PET-OMat-S (machine-learned potential) run on CuCd2GaTe4 (space group Pmn21, no. 31) finished: lowest optical phonon frequency at Γ (imaginary shown as negative) = 29.64 cm^-1
SevenNet-l3i5 (machine-learned potential) run on GeCN2 (space group P63/mmc, no. 194) finished: mean atomic volume = 13.9 Å³ per atom